Computed values

We ran rSCAN on 2H-NbS₂ and found that its density of states within about 0.2 eV of the Fermi level is 0.889 states/eV per atom.

We ran r2SCAN meta-GGA on EuPt₄Ag (F4̄3m) (remark: not the ground state; doubtful) and found that its density of states within about 0.2 eV of the Fermi level is 1.586 states/eV per atom.